Simulation summary

Calculations on solid Zn2(C6H10NS2)4 (C6H10NS2 has SMILES S=C([S-])N1CCCCC1) (crystal of discrete molecules packed in P$\bar{1}$, 1 f.u. in the primitive cell) with rev-vdW-DF2 yield an average Zn-S bond distance of 2.367 Å, a shortest intermolecular S···H distance of 2.69 Å, a shortest intermolecular S···C distance of 3.41 Å, a shortest intermolecular H···H distance of 2.23 Å and a shortest intermolecular Zn···C distance of 4.05 Å.